Simulation summary

r²SCAN shifted to the HSE06 gap predicts that orthorhombic Li₂CuBr₂Cl (space group Cmc2₁) has a long-wavelength limit of the optical refractive index n_∞ of 1.74, a high-frequency dielectric constant of 3.01, a refractive index n (λ = 589 nm) of 1.76, a long-wavelength Δn of 0.010, a 589 nm birefringence of 0.011 and an Abbe coefficient of 37.

r2SCAN meta-GGA gives tetragonal CaRh₂Ga₂ (space group I4/mmm) a calculated bandgap energy of 0.00 eV.